one-shot HSE06 on r²SCAN+rVV10 orbitals and geometries gives a freestanding (111)-oriented HfO2 thin film 5 cation layers thick, cut from the ferroelectric orthorhombic Pca2_1 phase (polar axis along c, 5 H2O adsorbed on each surface per 45 Å² cell) (remark: not checked against measurements; some molecules are loosely bound and turn easily; sensitive to the arrangement of H) a change in ionisation energy from the bare film (from the bulk band edge, mean of both faces) of -0.67 eV.